## W<sub>2</sub>VGe<sub>3</sub>Si<sub>3</sub> (I4mm)
PBEsol results
formation energy per atom: -0.27 eV per atom

## Y6CSe3S2 (C2/m)
LDA results
remark: doubtful: it includes the strain energy of another functional's geometry
formation energy per atom: -1.93 eV per atom

## Bi<sub>3</sub>Hf<sub>4</sub>Sb<sub>5</sub> (Fmm2)
PET-MAD-S 1.6 (machine-learned potential) results
formation energy per atom: -0.28 eV per atom

## Ag<sub>2</sub>ThRb<sub>2</sub>Se<sub>4</sub> (C2/m)
SevenNet-l3i5 (machine-learned potential) results
formation energy per atom: -1.14 eV per atom